Calculated properties

Al2NiAg (space group #10)
functional: PBEsol
remark: doubtful: it includes the strain energy of another functional's geometry
energy of mixing ΔE_mix (reference states: AlAg and AlNi, both in space group R-3m): 65.16 meV per atom